| formula | symmetry | case | method | result |
|---|---|---|---|---|
| Ca2Ga3Ge | Cm | - | DFT (LDA) | calculated band-gap energy 0.00 eV |
| low-pressure magnesium boron nitride | - | (0001) plane strained biaxially by +1.5% | DFT-HSE06 | lowest zone-centre optic mode frequency (negative when imaginary) 54.48 cm⁻¹ |
| TaNi2In | Fm-3m | - | HSE12s | calculated band-gap energy 0.00 eV |
| InAl4N4Sb | R3m | - | DFT-PBEsol | lowest zone-centre optic mode frequency (negative when imaginary) 29.12 cm⁻¹ |